First-principles data

baddeleyite-type HfO2, Y–H defect pair (Y_Hf–H_i), charge +1, spin 1/2, about C1 symmetry, nucleus: O with 3 Hf at 2.05 to 2.14 Å, 2.68 Å from the atom with the most spin by r2SCAN on HSE06 geometries (remark: in a test radical the isotropic part was over 25% off the all-electron value) => ¹⁷O isotropic hyperfine coupling constant -4.99 MHz, ¹⁷O dipolar hyperfine coupling T (A∥ = a_iso + 2T) -7.31 MHz